Formula & Symmetry & Method & Result \\
\hline
monoclinic Hg2SIBr & C2/m & HSE06 & computed minimum direct band gap 2.12 eV; computed Eg^SOC 1.95 eV; computed direct gap Eg,dir with spin-orbit coupling included 1.97 eV \\
monoclinic Sr2GaRuO6 & C2/m & HSE06 & computed minimum direct band gap 2.50 eV \\
Ac2HgO4 & C2/m & HSE06 & computed minimum direct band gap 3.78 eV; computed Eg^SOC 3.46 eV; computed direct gap Eg,dir with spin-orbit coupling included 3.70 eV \\
Mg5MnSe6 & C2/m & HSE06 & computed minimum direct band gap 2.52 eV \\